DFT results

Ge(110)-H surface, reaction GeCl2(g) + H* → GeHCl2* (insertion in a surface bond) at a surface Ge atom, periodic surface cell, 1.36 nm² by r2SCAN+rVV10 -> R(Ge-Ge) in the transition-state geometry, new bond 2.57 Å, R(Ge-H) in the transition-state geometry, new bond 1.70 Å, TS bond length of the Ge–H bond that is cleaved 2.11 Å, lower bound on the magnitude of the imaginary frequency at the transition state 299 1/cm
Si(001)-(2×1):H, reaction GeH2(g) + H* → GeH3* (insertion in a surface bond) at a surface Ge atom next to Ge, periodic surface cell, 2.36 nm² by r2SCAN+rVV10 -> R(Ge-Ge) in the transition-state geometry, new bond 2.76 Å, R(Ge-H) in the transition-state geometry, new bond 1.60 Å, TS bond length of the Ge–H bond that is cleaved 1.96 Å, lower bound on the magnitude of the imaginary frequency at the transition state 82 1/cm